Calculated properties

| compound | symmetry | system | theory | remark | result | experiment |
|---|---|---|---|---|---|---|
| AgAlO2 | Pna21 | (100) surface, 8.0 Å film | HSE06 | - | average nearest-neighbour interatomic distance 1.836 angstrom; slab thickness d between the centres of the outermost atoms 6.802 angstrom; smallest interatomic separation 1.684 angstrom | - |
| orthorhombic HgS | Cmc2$_{1}$ | - | Stillinger-Weber (force field) | - | arithmetic mean of the Voigt and Reuss shear moduli 24.23 GPa; E$_{VRH}$ 65.04 GPa; ν (Hill average) 0.342; longitudinal acoustic velocity (polycrystalline average) 3.623 km s⁻¹; transverse acoustic velocity v$_{T}$ in polycrystalline form 1.775 km s⁻¹; Debye temperature derived from elastic moduli 202.7 K | HgS (cinnabar, P3121): longitudinal speed of sound = 2.4 km/s, transverse speed of sound = 1.27 km/s; HgS (phase not stated): Debye temperature = 152 K (calorimetric, extrapolated to 0 K) |
| ZnAu$_{2}$Y$_{3}$ | - | (110)-oriented slab, about 13 Å thick, with Ag for the outermost Au | HISS | - | mean density of states in a window of roughly ±0.2 eV centred on E$_{F}$ 0.541 states/eV per atom | - |
| tetragonal Al$_{5}$Co$_{4}$Ir (1 1 0) | P4/mmm | 8.1 Å film | PBEsol | doubtful | mean density of states in a window of roughly ±0.2 eV centred on E$_{F}$ 0.695 states/eV per atom | - |
| rhombohedral HgMnTe$_{2}$ | R$\bar{3}$m | - | PBEsol | - | enthalpy of formation -0.1 eV per atom | - |
| Rh3NiAl2 | P4/mmm | - | PBEsol | - | net spin moment 0.2 μB per atom | - |
| rhombohedral Sc$_{4}$YMgSe$_{8}$ | R3m | neutral vacancy on the selenium sublattice (next to 4 Sc), 28-atom cell | r2SCAN | - | average displacement of first-nearest-neighbor atoms away from the defect site -0.072 angstrom; maximum host-atom displacement 0.270 angstrom | - |
| WCo | R-3m | - | PBEsol | - | mean density of states in a window of roughly ±0.2 eV centred on E$_{F}$ 1.088 states/eV per atom; ⟨v$_{F}$⟩ 4.268 10⁵ m/s; spin polarisation in the vicinity of the Fermi level -10.51 %; largest on-site spin moment 0.506 Bohr magnetons | - |
| Y2Cu3InGa4 | C222 | Sn substituting for Ga (site 1 of 3), 1 in 12 | BEEF-vdW | - | mean density of states in a window of roughly ±0.4 eV centred on E$_{F}$ 0.357 states/eV per atom | - |
| hexagonal SnNi$_{3}$ | P6$_{3}$/mmc | silver replacing tin, 1 in 6 | PBEsol | - | substitutional energy 1.8 eV | - |
| TiW2NbO8 | Cmmm | (010) surface, 10.3 Å film | PBEsol | - | WF 4.9 eV | - |
| tetragonal Al$_{2}$Sr$_{3}$O$_{6}$ (1 0 1) | I4/mmm | 3.7 Å film | PBEsol | - | specific surface energy 1.0 J m-2 | - |
| trigonal Al$_{2}$AgAu$_{2}$Mg | P$\bar{3}$m1 | - | PBEsol | - | enthalpy of formation -0.4 eV per atom | - |
| rhombohedral NiCaF$_{6}$ | R$\bar{3}$ | chlorine replacing fluorine, 1 in 24 | PBEsol | - | substitutional energy 1.8 eV | - |
| tetragonal Cu$_{3}$Pd$_{4}$As | I4/mmm | neutral palladium-on-arsenic antisite defect, 32-atom cell | vdW-DF3-opt1 | - | mean density of states in a window of roughly ±0.4 eV centred on E$_{F}$ 0.420 states/eV per atom | - |
| monoclinic AlGaMgSe$_{2}$S$_{2}$ | C2 | - | r2SCAN | - | calculated energy gap 3.0 eV | - |
| Zr-Mo-Ag compound Zr$_{6}$MoAg | C2/m | tungsten replacing molybdenum (W$_{\mathrm{Mo}}$), 1/4 substitution | PBEsol | - | substitutional energy 0.4 eV | - |
| monoclinic N$_{2}$S$_{3}$Cl$_{2}$ | P2$_{1}$ | two-dimensional structure, 3 layers | LDA | - | calculated smallest direct gap 1.474 eV | - |
| monoclinic CuSO$_{3}$ | C2/m | - | LDA | - | largest on-site spin moment 0.471 Bohr magnetons | - |
| monoclinic RhNb (0 0 1) | P2/m | 11.3 Å film | r2SCAN | - | WF 4.3 eV | - |
| monoclinic Pb$_{4}$S$_{3}$Se | P2$_{1}$/m | - | HISS+SOC | - | calculated energy gap 0.4 eV | - |
| L12 InAg$_{3}$ (3 1 1) | - | 3.7 Å film | r2SCAN | - | specific surface energy 0.9 J m-2 | - |
| Yb2MnSe4 | Fd-3m | neutral Mn vacancy, 28-atom cell | r2SCAN | 4f moments left out | mean density of states in a window of roughly ±0.4 eV centred on E$_{F}$ 0.324 states/eV per atom; spin polarisation in the vicinity of the Fermi level 53.83 %; total magnetic moment per cell 13.01 Bohr magnetons; largest on-site spin moment 4.234 Bohr magnetons | - |
| WPd5Cu4 | P4/mmm | (110) surface, 7.9 Å film | WC | doubtful: it includes the strain energy of another functional's geometry | specific surface energy 2.2 J m-2 | - |